When antiparallel-stacked bilayer ZrSe2 (AbC CbA) (under a vertical pressure of 4 GPa, sites lettered from the bottom, anions in capitals) is calculated with optB86b-vdW (remark: not checked against measurements; sensitive to the choice of valence shells), the energy (enthalpy) with respect to AbC AcB stacking is 209.74 meV per unit cell and the interlayer spacing d (between the facing atomic planes) is 3.171 angstrom. When RuO4 adsorbed on a full inhibitor layer of butyltrihydroxysilane (bound by Si(nBu)(OH)3 → SiC4H11O3* + H*; 2.8 per nm²) on methyl-terminated amorphous SiO2 with residual OH (2.8 Si-CH3 and 1.4 OH per nm²), a model of SiOCH (1.45 nm² cell) is calculated with transition-state theory on HSE06-D3(BJ)//r2SCAN+rVV10 (remark: not checked against measurements; one patch of a glass that a learned potential made; the slab may have a lower form; with estimated vibrations), the Arrhenius activation energy of molecular desorption at 250 °C is 0.39 eV, the log10(k_des/s⁻¹) for molecular desorption at 150 °C is 10.8, the log10(k_des/s⁻¹) for molecular desorption at 250 °C is 11.7 and the log10(k_des/s⁻¹) for molecular desorption at 350 °C is 12.2. When the gas-phase ion-pair dissociation e⁻ + ZrH3Cl → ZrH2Cl⁺ + H⁻ + e⁻ is calculated with B2GP-PLYP-D3(BJ)//ωB97X-D3(BJ) (remark: not checked against measurements), the thermodynamic energy threshold E_thr at 0 K is 9.95 eV. We ran r2SCAN+rVV10 on the reaction Hf(NMe2)4 → C8H23HfN4* + H* (by C-H scission; Hf(NMe2)4 = tetrakis(dimethylamido)hafnium) at a full inhibitor layer of hexamethyldisilazane (bound by SiMe3(NHSiMe3) → Si2C6H18N* + ½ H2; 1.9 per nm²) on clean Ru(0001) (1.57 nm² cell) (remark: other bonds change too) and found that its Bader charge on the reacting Ru atom in the transition state is 0.04 e, its Bader charge on the reacting C atom in the transition state is 0.30 e and its Bader charge on the reacting H atom in the transition state is -0.05 e. We ran LAK on r2SCAN geometries on an O atom (bonded to 2 In and 2 Zn; 3.11 Å from the defect) at interstitial H (charge -1; as H on metal; nearest metals Ga at 1.6 Å, Zn at 2.4 Å, In at 2.7 Å, In at 3.3 Å and In at 3.3 Å) in amorphous InGaZnO_x (In/Ga/Zn molar ratio 2/1/1) (remark: such values missed their lab check; a learned potential made the glass; usually not the lowest form at this charge; the sign means little, as η is near 1) and found that its ¹⁷O NMR quadrupolar coupling parameter C_Q is 1.67 MHz. We ran r2SCAN+rVV10 on the polar o-phase of Hf0.5Zr0.5O2 (Pca2_1) with Si substituting 6.25% of the cations and 3.12% of the O sites left vacant without charge compensation (stress-free, one quasi-random Hf15Zr15Si2O62 cell) (remark: the polar phase is strongly distorted) and found that its mean atomic charge of Si from Bader analysis is 2.15 e, its mean atomic charge of Hf from Bader analysis is 2.72 e, its mean atomic charge of Zr from Bader analysis is 2.65 e and its mean atomic charge of O from Bader analysis is -1.37 e. When SiH2(NHtBu)2 adsorbed on bare CoSi2(111), ending in a Si-Co-Si trilayer (coverage 0.91 per nm², reacted: split into SiC8H21N2 (on Co and Si) and H (on Co and Si), 1 Si-H bond opened) is calculated with vdW-DF2 (remark: not checked against measurements; other products may be lower), the reaction energy for chemisorption from the gas, with reaction at the surface (negative = exothermic) is -1.01 eV. When the reaction HCl(g) → Cl(surface) + 1/2 H2(g) on initially clean β-Si3N4(10-10) with 13.6 Cl/nm² adsorbed (1.32 nm² cell) is calculated with RPBE//r2SCAN+rVV10 (remark: not checked against measurements; a rebuilt layer, which a real surface needn't reach), the mean energy change of the reaction on going from zero to this coverage is 0.31 eV. We ran r2SCAN on the (112)[1-10] symmetric tilt grain boundary in C11b WSi2 and found that its radius of the largest interstitial hole, to the nearest nucleus is 2.30 angstrom. When the encounter complex for gas-phase conversion of NbBr5 and AlI3 into NbBr4I and AlBrI2 by ligand exchange (singlet) is calculated with ωB97X-D3(BJ), the entropy change from the isolated reactants at 298 K and 1 bar is -170.7 J/(mol K) and the total Hirshfeld charge of the reactant 1 fragment is 0.34 e. When gaseous V(NH2) (name: amidovanadium) is calculated with ωB97M-V//ωB97X-D3(BJ), the vanadium 4s content of the orbital vacated by vertical electron removal is 71 %, the vanadium 3d content of the orbital vacated by vertical electron removal is 25 % and the r.m.s. radius of the orbital that loses an electron on vertical ionisation is 1.8 angstrom. When the gas-phase oxidative addition Ru(chd)(CO)2 + Si2H6 → Ru(SiH3)2(chd)(CO)2 (chd: 1,3-cyclohexadiene) is calculated with PBE0-D3(BJ)//ωB97X-D3(BJ) (remark: the same calculation in ωB97M-V missed its lab check on transition metals' reaction enthalpies; the path may end in a higher isomer of the product), the enthalpy change of the reaction at 298 K is -150.6 kJ mol⁻¹. We ran ωB97M-V/SMD//B3LYP-D4 on the aqueous cleavage of the Si-N bond of Si(OH)2-NH in the ring Si(OH)2NH(SiH2NH)2 (a cluster model of silicon nitride) by water (3 further explicit waters, in pure water, direct path with no adduct) (remark: this method missed its lab check) and found that its Gibbs energy change ΔG for forming the prereaction complex from the separated reactants at 25 °C is 13.2 kJ mol⁻¹, its Gibbs free energy of the transition state (Si–O formation, Si–N cleavage, 3 H transfers) relative to the separated reactants at 25 °C is 93.6 kJ mol⁻¹ and its G_rel of the product complex (25 °C, reference: infinitely separated reactants) is -23.1 kJ mol⁻¹. When polar orthorhombic (Pca21) ZrO2 with In on 12.5% of the cation sites and Ta on 12.5% of the cation sites (stress-free, one quasi-random Zr24In4Ta4O64 cell, lowest unconstrained path found for polarization reversal in 32 formula units) is calculated with r2SCAN+rVV10, the cell volume per cation at the saddle point is 34.13 Å^3 and the calculated energy band gap (at the transition state) is 4.37 eV. When the reaction SiH3I* → SiH3* + I* on Si-terminated C49-TiSi2(021) (axes a < c < b) is calculated with RPBE//rev-vdW-DF2 (remark: it probably has a faster way to split; the saddle is mainly another motion than the bond's breaking; further bonds break past the saddle), the E_TS relative to the gas-phase reactant is 0.39 eV. We ran scalar-relativistic r2SCAN on an isolated pair of neutral Cl and Ni atoms (lowest electronic state found) and found that its energy gap between the two lowest electronic configurations found at 0.3 Å is 0.17 eV, its energy gap between the two lowest electronic configurations found at 0.45 Å is 0.81 eV, its energy gap between the two lowest electronic configurations found at 0.5 Å is 0.25 eV, its energy gap between the two lowest electronic configurations found at 1 Å is 0.47 eV, its energy gap between the two lowest electronic configurations found at 1.1 Å is 0.39 eV and its energy gap between the two lowest electronic configurations found at 1.2 Å is 0.89 eV. When an isolated slab with 6 metal-atom layers built from bulk P21/c ZrO2 in the (100) orientation (with 2 × (O replaced by 2 F) on each face per 28 Å² cell) is calculated with LDA on r2SCAN+rVV10 geometries (remark: not checked against measurements), the surface energy σ (mean of both faces, relative to the crystal and free HF and H2O at 0 K) is -0.88 J m-2, the formation energy relative to bulk monoclinic P21/c and gas-phase HF and H2O at 0 K is -253.1 meV per cation, the ΔE per O → 2 F exchange vs. the bare slab (HF in, H2O out, negative if favorable) is -2.331 eV and the size of the vacuum-level shift from one face to the other is 0.00 eV. When WF4Cl⁺ → F⁺ + WF3Cl in the gas phase is calculated with ωB97M-V//ωB97X-D3(BJ) (remark: not checked against measurements; a ground state's spin is unsure), the dissociation energy D_0 is 13.21 eV. We ran HSE06 (relaxed in HSE06) on an interstitial O2 molecule in amorphous In-Ga-Zn oxide (In:Ga:Zn = 4:2:3) (at a site beside a void where it rests at charge 0 as a triplet O2 molecule, with O bonded to In at 2.51 Å, In at 2.64 Å, and O bonded to no metal) (remark: a learned potential made the glass; not checked against measurements, and a related check on crystals missed; one site in one model) and found that its correlation energy U including structural relaxation is 0.51 eV. We ran RPBE//r2SCAN+rVV10 on the reaction N(surface) + 3 HCl(g) → 3 Cl(surface) + NH3(g) on initially bare TiN(111), ending in Ti, after replacing 1.1 N per nm² by 3 Cl each (0.93 nm² cell) (remark: not checked against measurements; its electronic state is in doubt) and found that its mean energy change of the reaction on going from zero to this coverage is -5.19 eV. When the gas-phase reaction MoHCl3(PMe3)2 → MoCl2(PMe3)2 + HCl is calculated with ωB97M(2)//PBE0-D3(BJ) (remark: not checked against measurements; a ground state's spin is unsure), the reaction enthalpy ΔH_r at T = 298 K is 161.1 kJ mol⁻¹. When an In atom (bonded to 5 O at 2.07 to 2.19 Å) in a-InGaO (In:Ga = 3:1) (defect-free, quenched sample 3) is calculated with r2SCAN with semicore states (remark: such values missed their lab check, which had only other elements; a learned potential made the glass), the ¹¹⁵In NQCC (C_Q) is 273 MHz. When the gas-phase dissociative ionization e⁻ + InMeI → InMe⁺ + I + 2 e⁻ is calculated with r2SCAN-D4//ωB97X-D3(BJ) (remark: not checked against measurements), the thermodynamic energy threshold E_thr at 0 K is 9.14 eV. When vacant O site near the boundary between non-crystalline SiO2 and non-crystalline InGaZnO4 (1.2 Å into the amorphous InGaZnO4 from interface 2, total charge +2, reaction: H in the O vacancy + H on a nearby anion → the vacancy + H2) is calculated with r2SCAN + transition-state theory with a kT/h prefactor (remark: one path at one site in one model; the bonds that change differ from those named; may include a change elsewhere in the stack; not checked against measurements), the base-10 logarithm of the reverse rate constant (s⁻¹) including zero-point energy at 125 °C is 2.2 and the base-10 logarithm of the reverse rate constant (s⁻¹) including zero-point energy at 400 °C is 6.8.